O vacancy in the near-interface region of SiO2 on polar-face GaN, 1.2 Å into the amorphous SiO2 from interface 1, the Ga face, (0001), of GaN against SiO2, total charge 0, reaction: the O vacancy + H2 → 2 H on its cations | r2SCAN+rVV10 (remark: one path at one site in one model; more than one step, with one saddle converged; not checked against measurements) | energy of the transition state relative to the neutral site alone and H2 in the gas 1.39 eV